Simulation summary

RPBE on rescaled r²SCAN geometries predicts that the bound F–vacancy pair, with the vacancy on the C site, in C1 V1 [Fm-3m] (F coordination: 6 V + 12 C, vacancy E_f included, F ref.: HF with H2 evolved, C ref.: pure element) (remark: not checked against measurements; run without spin, though r2SCAN would give the crystal moments) has a heat of solution without zero-point correction of -0.06 eV and an E_sol incl. r2SCAN ZPE of -0.12 eV. HSE06-D3(BJ) on r²SCAN+rVV10 geometries gives a bilayer of H-MoSTe (Te-Mo-S from the bottom) on MoSe2 in AbA CaC stacking (sites lettered from the bottom, anions in capitals, strained to a common lattice) (remark: not checked against measurements) an out-of-plane potential difference (top minus bottom, in vacuum) of -1454.3 mV. rev-vdW-DF2 predicts that the NH2 adsorbate on the Rh(211) slab with a pre-existing adlayer of 1.7 Cp rings/nm² (supercell area of 1.78 nm²) (remark: the search may have missed a lower arrangement of the layer) has a net adsorbate charge (Bader partitioning of the electron density) of -0.27 e, an adsorption-induced work function shift Δφ of -0.18 eV and a highest unscaled harmonic adsorbate frequency ω_max of 3446 cm⁻¹. PBEsol on HSE06 geometries predicts that the Be(C)-S(C) complex in C [Fd-3m] (charge -1, spin 1/2, about Cs symmetry, nucleus: C with 4 C at 1.51 to 1.56 Å, 2.96 Å from the atom with the most spin, mean of 2 alike) has a ¹³C Fermi contact term a of 33.0 MHz, an axial component b of the carbon-13 hyperfine tensor (A∥ = a + 2b) of 0.66 MHz and a spin density integrated over the atom's Voronoi cell of 0.008 electrons. DFT (r2SCAN) predicts that Ti2AlN [P63/mmc] (MAX-phase structure, in tension along [10-10], other stresses relaxed) has a Ti-N bond length (most elongated bond of this type) under a tensile strain of 27.5% of 2.609 Å and a Ti-N bond length (most elongated bond of this type) under a tensile strain of 30% of 2.671 Å. ωB97M-V//ωB97X-D3(BJ) gives the metathesis reaction PtF6 + In(CH3)3 → Pt(CH3)F5 + In(CH3)2F in the gas phase a κ_Eckart (highest TS, 100 °C) of 1, a κ_Eckart (highest TS, 200 °C) of 1, a κ_Eckart (highest TS, 300 °C) of 1 and a κ_Eckart (highest TS, 400 °C) of 1. r²SCAN+rVV10//rev-vdW-DF2 gives Ru(CO)5/RuAl(100) (Al termination, CH3CH(CH2)CH3 precoverage 3.1 nm⁻²) (supercell area of 1.61 nm²) (remark: the same calculation in rev-vdW-DF2 missed its lab check on clean surfaces) an adsorption energy, with more negative values meaning stronger binding of -1.90 eV and an adsorption energy difference from the bare surface (positive if weaker) of 0.40 eV. ωB97X-D3(BJ) predicts that the gas-phase protonolysis TS for Ga(CH3)2I + HI → Ga(CH3)I2 + CH4 (singlet PES) has a distance between the H and C atoms of the bond being made of 1.60 Å and a H–C Mayer bond order (forming bond) of 0.23.